crystal  symmetry  case  functional  surface energy σ [J/m²]
Mg3Se2S  Cc  (101) surface  r2SCAN  0.6
ZnSiO₃ ilmenite(0001) surface  -  -  r2SCAN  0.7